First-principles data

* Mn3Ru4Zn (R-3m): PBEsol+DMFT computed electronic band gap 0.0 eV
* AuSbSn (P-43m, no. 215): DFT-LDA computed electronic band gap 0.0 eV
* P8S9 (R-3m, no. 166): HSE06+D3(BJ) computed electronic band gap 0.7 eV
* Al2AsP (P-3m1, no. 164): DFT-LDA computed electronic band gap 0.0 eV
* CSe2 (Pbcn, no. 60): r²SCAN+D3(BJ) computed electronic band gap 2.3 eV
* C14H4S12 (P-1, no. 2), +3% axial strain in the [010] direction: optB86b-vdW (remark: doubtful: the cells may differ in a second way, such as a distortion that only some of them made, so their differences needn't come from the stated change) computed electronic band gap 1.1 eV
* Ca2Ga3Hg4Mg (P-4m2, no. 115), using the Ca2MgAu4Ga3 cell parameters: r2SCAN meta-GGA computed electronic band gap 0.0 eV
* CdPb2S2Se2Sn (Pm, no. 6), (100) plane strained biaxially by +1.6%: HSE06 hybrid DFT computed electronic band gap 0.3 eV
* BaLaMg2 (Fm-3m, no. 225): HSE06 hybrid DFT computed electronic band gap 0.0 eV
* InNbO6Pb2 (Fm-3m, no. 225): r2SCAN meta-GGA computed electronic band gap 3.0 eV
* Na2OsCl6 (R-3): HSE12s (remark: doubtful) computed electronic band gap 1.8 eV
* HfNb2Ta6 (P-3m1, no. 164): DFT (PBEsol) computed electronic band gap 0.0 eV